According to HSE06@PBE, a (110) film of BP (about 10 Å thick, with As for the outermost P) has an electron affinity of 4.35 eV.
In the lab, CdSe (P63mc) shows an electron affinity of 4.95 eV (approximate value). According to PBE+D4, a (10-10)-oriented surface of cadmoselite (CdSe) (slab thickness = 18.7 Å) has an electron affinity of 4.68 eV.
In experiments on SiO2 (amorphous), the electron affinity is 0.9 eV (298 K). According to GGA-PBE, a (100)-oriented surface of rutile-type SiO2 (slab thickness = 14.8 Å) has an electron affinity of 3.97 eV.
According to GGA-PBE, an atomically thin sheet of Sb2Te3 (biaxially strained in-plane by -2%) has an electron affinity of 4.04 eV.
At the PBE0@PBE level, an atomically thin sheet of Al2TeSe (remark: doubtful) shows an electron affinity of 3.02 eV.
According to revPBE+D3(BJ), a (010)-oriented surface of Al5P2As3 (Cm, no. 8) (slab thickness = 5.9 Å) has an electron affinity of 5.02 eV.
At the HSE06@PBE level, an atomically thin sheet of BiAsSe2Te (R3m, no. 160) (layer count 3) (remark: doubtful) shows an electron affinity of 4.82 eV.
According to GGA-PBEsol, a (11-20)-oriented surface of Li2TaNbO6 (R-3, no. 148) (slab thickness = 7.7 Å) has an electron affinity of 4.20 eV.
According to LDA, the (100) surface of SnGe (Pmma) (4.3 Å film, hydrogen-capped) has an electron affinity of 3.65 eV.
According to r2SCAN+D4, a (101)-oriented surface of body-centered tetragonal C (8.6-Å-thick slab passivated with hydrogen) has an electron affinity of 0.55 eV.
At the GGA-PBEsol level, an atomically thin sheet of MoSSe (P-3m1, no. 164) (layer count 3) (remark: doubtful) shows an electron affinity of 4.69 eV.
At the RPBE level, a (11-20)-oriented surface of SnSi3 (R3m, no. 160) (8.1-Å-thick slab passivated with hydrogen) shows an electron affinity of 3.39 eV.
At the GGA-PBE level, a (010)-oriented surface of Ge3Si (Imm2, no. 44) (6.5-Å-thick slab passivated with hydrogen) shows an electron affinity of 3.60 eV.
According to LDA, an atomically thin sheet of SnGeS3 (P2_1/c, no. 14) (layer count 2) has an electron affinity of 4.32 eV.
At the MS2 level, a sheet of GeSe shows an electron affinity of 3.31 eV.
At the GGA-PBE level, a (10-10)-oriented surface of ZrSiC2 (P6_3mc, no. 186) (slab thickness = 11.5 Å) shows an electron affinity of 2.55 eV.